- B2O3 (Pc): DFT (r2SCAN) magnetic moment 0.00 Bohr magnetons per atom